r2SCAN predicts that diffusion of the Al vacancy along the Σ7 (321)[-111] symmetric tilt grain boundary in CsCl-type RuAl (remark: not checked against measurements; not relaxed in its magnetic state) has a segregation energy from the same defect in bulk RuAl (negative if bound) of -1.51 eV.